Simulation summary

Q: What does r²SCAN+rVV10 give for a surface Al atom (bonded to 2 Al, and to 2 F and N of the adsorbate; 1.4 Å above the adsorbate-free surface's top heavy atom) beside reacted NF3 (split into N (on Al) and 3 × F (on Al)) on clean Al(111) (surface coverage 0.91 nm⁻²) (remark: other products may be lower)?
A: The shortest bond length Al-Al is 2.75 Å, the longest bond length Al-Al is 2.86 Å, the shortest bond length Al-F (to the adsorbate) is 1.65 Å, the longest bond length Al-F (to the adsorbate) is 1.85 Å and the bond length Al-N (to the adsorbate) is 1.87 Å.